Within HSE06 ΔSCF on r2SCAN+rVV10 geometries, a surface Ga atom (bonded to 4 O, and to O of the adsorbate; 2.3 Å below the adsorbate-free surface's top heavy atom) beside the adsorbed product of the step O-SnMe(NMe2)2* + H2O → O-SnMe(NMe2)(OH)* + HNMe2 (earlier: SnMe(NMe2)3 binds at O-H and loses NMe2 as HNMe2) on amorphous InGaZnO<sub>4</sub> bearing 6.9 OH groups per square nanometer (coverage = 0.86/nm2) (remark: its lab check passed, but had no case like this; one small patch, and a learned potential made the glass; the surface is metastable, as it has a lower form; the product may have lower forms) is found to have an E<sub>B</sub>(Ga 2p3/2) − E<sub>B</sub>(substrate Ga 2p3/2) of 0.55 eV.

A surface Ga atom (bonded to 3 N, and to Pt of the adsorbate; level with the adsorbate-free surface's top heavy atom) beside reacted Pt(MeCp)Me3 (split into C8H13Pt (on Ga and N) and CH3 (on Ga)) on bare GaN (10-10) substrate (coverage = 1.01/nm2) was studied in r2SCAN ΔSCF on r2SCAN+rVV10 geometries (remark: its lab check passed, but had no case like this; other products may be lower), where its E<sub>B</sub>(Ga 2p3/2) − E<sub>B</sub>(substrate Ga 2p3/2) equals -0.03 eV, its Ga 2p3/2 XPS shift due to initial-state effects, measured from the substrate's own peak equals 0.07 eV and its final-state contribution to the Ga 2p3/2 core-level shift relative to the substrate peak equals -0.10 eV.

Within HSE06 ΔSCF on r2SCAN+rVV10 geometries, a surface Ga atom (bonded to 3 O, and to C of the adsorbate; 0.2 Å below the adsorbate-free surface's top heavy atom) beside reacted hexafluorobutadiene (split into F (on Ga) and C4F5 (on Ga and O)) on adsorbate-free β-Ga<sub>2</sub>O<sub>3</sub>(010) (coverage = 0.73/nm2) (remark: its lab check passed, but had no case like this; the surface is metastable, as it has a lower form; other products may be lower) is found to have an E<sub>B</sub>(Ga 2p3/2) − E<sub>B</sub>(substrate Ga 2p3/2) of -0.36 eV.

A surface Ga atom (bonded to 3 As, and to F of the adsorbate; 0.2 Å below the adsorbate-free surface's top heavy atom) beside reacted F2 (split into F (on As) and F (on Ga)) on bare GaAs (110) substrate (coverage = 0.74/nm2) was studied in PBEsol ΔSCF on r2SCAN+rVV10 geometries (remark: its lab check passed, but had no case like this; other products may be lower), where its E<sub>B</sub>(Ga 2p3/2) − E<sub>B</sub>(substrate Ga 2p3/2) equals -0.05 eV.